First-principles data

When chalcopyrite silver aluminum disulfide (uniaxial [001] strain of -1%) is calculated with DFT (r2SCAN), the mean transverse strain is 0.395 %.
When Au3VS2Te2 (space group Cmm2) is calculated with DFT (r2SCAN), the lowest optical phonon at the zone centre (negative if imaginary) is 29.72 cm⁻¹, the mean lattice thermal conductivity at 300 K is 1.036 W/(m K) and the mean lattice thermal conductivity at 300 K with a single isotope of each element is 1.038 W/(m K).